Simulation summary

* cobalt phosphoselenide (CoPSe) (No. 14): r2SCAN K0 139 GPa
* Ca-Au-Ga compound Ca₈AuGa₂ (No. 12): r2SCAN K0 28 GPa
* Y-Ti-Ru compound YTiRu₂ (No. 123): r2SCAN K0 162 GPa
* Hf-Pd-Al compound HfPd₆Al₅ (No. 71): r2SCAN K0 168 GPa
* WMo3Te4S4 (P-6m2): r²SCAN+rVV10 K0 50 GPa
* TiMnPt2 (P4/mmm): r2SCAN K0 194 GPa
* YbCu2 (P63/mmc): r2SCAN K0 85 GPa
* Sr₂TcO₄ (strontium technetium oxide) (No. 139): r2SCAN K0 142 GPa
* Ta4In (C2/m): r2SCAN K0 176 GPa
* orthorhombic iron disulfide: r2SCAN K0 155 GPa [experimental value: bulk modulus = 146.5 GPa (marcasite, 298 K, DAC XRD compression)]
* Sc₆C₂ON₂ (No. 12): r2SCAN K0 154 GPa
* V-Fe-Rh compound V₂FeRh (No. 123): r2SCAN K0 165 GPa
* As₂SO₆ (No. 18): r²SCAN+rVV10 K0 29 GPa
* Ag₂PdF₅ (silver palladium fluoride) (No. 71): r2SCAN K0 65 GPa
* La2Rh3Ir3B4 (P2/m): r2SCAN K0 225 GPa
* LaAuO (lanthanum gold oxide) (No. 166): r2SCAN K0 86 GPa
* Nb2VPd (P4/mmm): r2SCAN K0 189 GPa
* anatase HfO2 (I41/amd): r2SCAN K0 195 GPa [experimental value: HfO2 (PbCl2 type, Pnma): bulk modulus = 340 GPa]
* FeRh2Se4 (C2/m): r2SCAN K0 80 GPa
* LaInGeS₄ (No. 4): r²SCAN+rVV10 K0 22 GPa
* KTiCl₃ (potassium titanium chloride) (No. 1): r²SCAN+U+rVV10 K0 17 GPa
* VNi₂P₃ (vanadium nickel phosphide) (No. 26): r2SCAN K0 175 GPa
* Ca-Zn-Ga compound Ca₃Zn₃Ga₂ (No. 63): r2SCAN K0 48 GPa
* Sc-Mg-Cu compound Sc₄MgCu (No. 123): r2SCAN K0 60 GPa